We ran PBEsol+DMFT on MgHf2Ni9 (P4/mmm) (+0.8% biaxial strain in the (001) plane) and found that its largest long-lived d-shell local moment in the paramagnetic state is 0.292 Bohr magnetons, its largest instantaneous d-electron local moment is 1.012 Bohr magnetons and its quasiparticle mass renormalization is 1.654.
When Hf7Te (Fm-3m) is calculated with BEEF-vdW, the bulk elastic modulus is 108 GPa.